Simulation summary

Cs2IrClBr5 (I4mm), (100) surface, 14.7 Å film; DFT (PBEsol); calculated band gap: 0.00 eV
HfGeN2O (Cc), (010) surface, 6.2 Å film; DFT (PBEsol) (remark: doubtful: the cells may differ in a second way, such as a distortion that only some of them made, so their differences needn't come from the stated change); calculated band gap: 1.83 eV
Ni3Cu4(100) surface (C2/m), 10.8 Å slab; r2SCAN+rVV10; calculated band gap: 0.00 eV
NbNiSi (Pnma); vdW-DF-cx; calculated band gap: 0.00 eV
CaMg3Cu3(0001) surface (P6_3/m), 6.3 Å slab; DFT (PBEsol); calculated band gap: 0.00 eV
AgAuSn(110) surface (F-43m), 11.3 Å slab; hybrid DFT (HSE06); calculated band gap: 0.00 eV
CaFe2SiP, (100) film, about 8 Å thick, with Ba for the outermost Ca; hybrid DFT (HSE06); calculated band gap: 0.00 eV
ScAuZnIn(110) surface (F-43m), 11.7 Å slab; HISS+SOC; calculated band gap: 0.00 eV
Ca4MgTe5(11-20) surface (R-3m), 6.6 Å slab; DFT-LDA; calculated band gap: 0.80 eV
Ni2AgSi(110) surface (P4/mmm), 9.7 Å slab; hybrid DFT (HSE06); calculated band gap: 0.00 eV
Ta4WRu(110) surface (P4/mmm), 6.8 Å slab; hybrid DFT (HSE06); calculated band gap: 0.00 eV
Ta2Cr(001) surface (I4/mmm), 9.7 Å slab; HISS; calculated band gap: 0.00 eV
Mg3Ag2Ga4Al2(0001) surface (P-3m1), 12.2 Å slab; hybrid DFT (HSE06); calculated band gap: 0.00 eV
MoTi2Al3 (Pm); DFT (r2SCAN); calculated band gap: 0.00 eV
In2Al2PSb3(010) surface (Cm), 4.4 Å slab; DFT (r2SCAN); calculated band gap: 1.78 eV
InB4N5 (Cm); PBE0; calculated band gap: 4.24 eV
TiSnS4 (P21/c), (001) surface, 6.1 Å film; PBEsol+DMFT (remark: doubtful: the cells may differ in a second way, such as a distortion that only some of them made, so their differences needn't come from the stated change); calculated band gap: 1.07 eV
Cs2RbFeF6 (Fm-3m); HISS; calculated band gap: 6.47 eV
Ag2Hg6BiSbO12 (R-3); BLYP; calculated band gap: 0.48 eV
Heusler ErAg2In; r2SCAN+SOC; calculated band gap: 0.00 eV
YHOSe (P2_1/m); HISS; calculated band gap: 3.46 eV
CsTl2NbTe4 (I-42m), (100) surface, 12.3 Å film; hybrid DFT (HSE06); calculated band gap: 1.77 eV
Cu2AsSe2S (Cmc2_1); r2SCAN+rVV10; calculated band gap: 0.00 eV
Sc2HfCu, (110) film, around 9 Å in thickness, indices relative to the ordered structure's axes, outermost Cu exchanged for Au; hybrid DFT (HSE06); calculated band gap: 0.00 eV